[PBEsol] C₂HfSi [R3m, no. 160], under uniaxial strain of +1% in the [0001] direction (remark: doubtful): orientationally averaged effective hole mass (harmonic average) = 1.246 m0
[PBE] akimotoite (MgSiO3) [R-3], at 6 GPa (remark: doubtful): orientationally averaged effective hole mass (harmonic average) = 2.401 m0
[PBEsol] ordered Mg₀.₅Zn₀.₅O [P4̄m2, no. 115], under biaxial strain of +2% in the (100) plane, other dimensions fixed: orientationally averaged effective hole mass (harmonic average) = 0.775 m0, strain energy per atom = 7.317 meV atom⁻¹, mean in-plane stress σ_∥ (positive = tensile) = 5.598 GPa
[PBE] AlBN₂ [P4̄m2, no. 115], +4.5% shear, axes [001] and [100]: orientationally averaged effective hole mass (harmonic average) = 1.239 m0
[PBEsol] perovskite KMgF3 [Pm-3m], at 6 GPa (remark: doubtful): orientationally averaged effective hole mass (harmonic average) = 2.289 m0
[optB88-vdW] ordered Sc₀.₅In₀.₅N [P4̄m2, no. 115], -0.5% biaxial strain parallel to (001): orientationally averaged effective hole mass (harmonic average) = 1.074 m0
[RPBE] Si3GeO8 [Immm]: orientationally averaged effective hole mass (harmonic average) = 1.287 m0
[PBEsol] PbS₂Zn [P4̄m2, no. 115]: orientationally averaged effective hole mass (harmonic average) = 0.562 m0
[PBEsol] zinc-blende AsB, +1.2% biaxial strain parallel to (001): orientationally averaged effective hole mass (harmonic average) = 0.222 m0, Voigt–Reuss–Hill shear modulus = 124.5 GPa, polycrystalline Young's modulus (Hill) = 283.6 GPa, strain energy per atom = 3.645 meV atom⁻¹, mean in-plane stress σ_∥ (positive = tensile) = 3.575 GPa [measured: unstrained AsB (cubic, F-43m): shear modulus = 128 GPa, Young's modulus = 388 GPa (single crystal)]
[r²SCAN+rVV10] 2H-SiC [P63mc], +2.25% shear strain between [0001] and [11-20]: orientationally averaged effective hole mass (harmonic average) = 0.665 m0, strain energy per atom = 2.684 meV atom⁻¹, shearing stress = 3.713 GPa [measured: unstrained SiC (α, hexagonal, P63mc): hole mass = 1 m_e]
[mBJ] cristobalite-type BO₄P, P = 1.5 GPa (remark: doubtful): orientationally averaged effective hole mass (harmonic average) = 5.138 m0
[revPBE] rock-salt SeSr [Fm3̄m, no. 225], uniaxially strained by -2.4% along [110], zero transverse strain: orientationally averaged effective hole mass (harmonic average) = 0.447 m0, strain energy per atom = 4.429 meV atom⁻¹, uniaxial stress σ (positive in tension) = -1.798 GPa